Calculated properties

Q: What does PET-MAD-S 1.6 (machine-learned potential) give for Na4PtPdF12 [R-3m]?
A: The wavenumber of the lowest-lying optical phonon at the Brillouin zone centre (negative if imaginary) is -116.9 cm⁻¹.

Q: What does PET-MAD-S 1.6 (machine-learned potential) give for TiPd₄AuZn₂ [No. 166]?
A: The wavenumber of the lowest-lying optical phonon at the Brillouin zone centre (negative if imaginary) is 60.48 cm⁻¹.

Q: What does SevenNet-l3i5 (machine-learned potential) give for PbSi5Ge6 [C2]?
A: The wavenumber of the lowest-lying optical phonon at the Brillouin zone centre (negative if imaginary) is 65.29 cm⁻¹.

Task: estimate the PET-MAD-S 1.6+D3(BJ) (machine-learned potential) result for alpha-alane (AlH₃) (at a pressure of 4.5 GPa).
Answer: wavenumber of the lowest-lying optical phonon at the Brillouin zone centre (negative if imaginary) 288.3 cm⁻¹

Q: What does PET-OMAD-S (machine-learned potential) give for SrGa₂ [No. 191] (+1.6% axial strain along [1-100] at fixed cross-section)?
A: The wavenumber of the lowest-lying optical phonon at the Brillouin zone centre (negative if imaginary) is 79.00 cm⁻¹.

Q: What does PET-OMat-S (machine-learned potential) give for Fe2SeTe [P-3m1]?
A: The wavenumber of the lowest-lying optical phonon at the Brillouin zone centre (negative if imaginary) is 55.80 cm⁻¹.

Task: estimate the MACE-MPA-0 (machine-learned potential) result for V2Si3C5 [P3m1].
Answer: wavenumber of the lowest-lying optical phonon at the Brillouin zone centre (negative if imaginary) 97.46 cm⁻¹

Task: estimate the PET-MAD-S 1.6 (machine-learned potential) result for LiVS₃ [No. 161].
Answer: wavenumber of the lowest-lying optical phonon at the Brillouin zone centre (negative if imaginary) 112.3 cm⁻¹

Q: What does DFT (PBEsol) give for ScZnInO₄ [No. 160] (uniaxial [11-20] strain of -0.8%)?
A: The wavenumber of the lowest-lying optical phonon at the Brillouin zone centre (negative if imaginary) is 79.46 cm⁻¹.

Task: estimate the SevenNet-l3i5+D3(BJ) (machine-learned potential) result for ScYTa₂O₈ [No. 5].
Answer: wavenumber of the lowest-lying optical phonon at the Brillouin zone centre (negative if imaginary) 106.9 cm⁻¹

Q: What does DFT (PBE) give for LiPbN [P42/mmc] (at 4.5 GPa)?
A: The wavenumber of the lowest-lying optical phonon at the Brillouin zone centre (negative if imaginary) is -76.10 cm⁻¹.

Task: estimate the DFT (PBE) result for GaNi2Al [Fm-3m].
Answer: wavenumber of the lowest-lying optical phonon at the Brillouin zone centre (negative if imaginary) 150.2 cm⁻¹

Q: What does SevenNet-0 (machine-learned potential) give for ZrTaSi4 [Pmma]?
A: The wavenumber of the lowest-lying optical phonon at the Brillouin zone centre (negative if imaginary) is 38.96 cm⁻¹.

Q: What does PET-OMat-S (machine-learned potential) give for half-Heusler ZrPtGe (lattice parameters set to TiPtGe values)?
A: The wavenumber of the lowest-lying optical phonon at the Brillouin zone centre (negative if imaginary) is 204.8 cm⁻¹.

Task: estimate the PET-MAD-S 1.6 (machine-learned potential) result for Cs₂Au₂Br₅F [No. 42].
Answer: wavenumber of the lowest-lying optical phonon at the Brillouin zone centre (negative if imaginary) -36.38 cm⁻¹

Task: estimate the PET-OMat-S (machine-learned potential) result for TaCu [No. 194].
Answer: wavenumber of the lowest-lying optical phonon at the Brillouin zone centre (negative if imaginary) 108.2 cm⁻¹

Q: What does PET-OMat-S (machine-learned potential) give for PtAgCuAl [No. 47]?
A: The wavenumber of the lowest-lying optical phonon at the Brillouin zone centre (negative if imaginary) is 80.25 cm⁻¹.

Task: estimate the PET-OMAD-S (machine-learned potential) result for InGa₂NAs₂ [No. 156].
Answer: wavenumber of the lowest-lying optical phonon at the Brillouin zone centre (negative if imaginary) 44.20 cm⁻¹

Q: What does r2SCAN meta-GGA give for tetragonal VIr (+1.5% equibiaxial strain in (001))?
A: The wavenumber of the lowest-lying optical phonon at the Brillouin zone centre (negative if imaginary) is 166.9 cm⁻¹.

Task: estimate the PET-OMAD-S (machine-learned potential) result for an ultrathin sheet of InS (-1.5% in-plane uniaxial strain perpendicular to the shortest lattice vector).
Answer: wavenumber of the lowest-lying optical phonon at the Brillouin zone centre (negative if imaginary) 34.31 cm⁻¹

Task: estimate the PET-OMAD-S (machine-learned potential) result for Cd₂BeSe₃ [No. 156].
Answer: wavenumber of the lowest-lying optical phonon at the Brillouin zone centre (negative if imaginary) 30.11 cm⁻¹

Q: What does PET-OMAD-S (machine-learned potential) give for Ge₃Si₃N₈ [No. 174] (+2% equibiaxial strain in (0001))?
A: The wavenumber of the lowest-lying optical phonon at the Brillouin zone centre (negative if imaginary) is 133.9 cm⁻¹.

Q: What does GFN1-xTB (tight binding) give for SnSi₉ [No. 119] (uniaxial [001] strain of -1%)?
A: The wavenumber of the lowest-lying optical phonon at the Brillouin zone centre (negative if imaginary) is 52.67 cm⁻¹.

Task: estimate the rVV10 result for Ga₄TeSe₃ [No. 156].
Answer: wavenumber of the lowest-lying optical phonon at the Brillouin zone centre (negative if imaginary) 17.30 cm⁻¹

Task: estimate the DFT (PBE) result for In₂PAs [No. 160].
Answer: wavenumber of the lowest-lying optical phonon at the Brillouin zone centre (negative if imaginary) 48.14 cm⁻¹

Task: estimate the PET-OMat-S+D3(BJ) (machine-learned potential) result for InGaAs₂ [No. 156] (+0.75% equibiaxial strain in (11-20)).
Answer: wavenumber of the lowest-lying optical phonon at the Brillouin zone centre (negative if imaginary) 41.11 cm⁻¹

Task: estimate the DFT (PBE) result for Al₄As₃Sb [No. 160] (+1% equibiaxial strain in (0001)).
Answer: wavenumber of the lowest-lying optical phonon at the Brillouin zone centre (negative if imaginary) 48.63 cm⁻¹

Q: What does MACE-MPA-0 (machine-learned potential) give for Re₂Si [No. 194]?
A: The wavenumber of the lowest-lying optical phonon at the Brillouin zone centre (negative if imaginary) is -121.7 cm⁻¹.

Task: estimate the DFT (PBEsol) result for TaAs₂ [No. 12] (+1.6% (010) biaxial strain, out-of-plane dimension fixed).
Answer: wavenumber of the lowest-lying optical phonon at the Brillouin zone centre (negative if imaginary) 121.1 cm⁻¹

Task: estimate the DFT (PBE) result for SiGe [R-3m] (-1% uniaxial strain along [11-20]).
Answer: wavenumber of the lowest-lying optical phonon at the Brillouin zone centre (negative if imaginary) 76.15 cm⁻¹

Q: What does SevenNet-l3i5 (machine-learned potential) give for an ultrathin sheet of MoS₂ (ε_biax = -1.6% in plane)?
A: The wavenumber of the lowest-lying optical phonon at the Brillouin zone centre (negative if imaginary) is 246.7 cm⁻¹.

Q: What does DFT (PBE) give for CdHgZn₂S₄ [No. 156] (-3% equibiaxial strain in (0001))?
A: The wavenumber of the lowest-lying optical phonon at the Brillouin zone centre (negative if imaginary) is 25.46 cm⁻¹.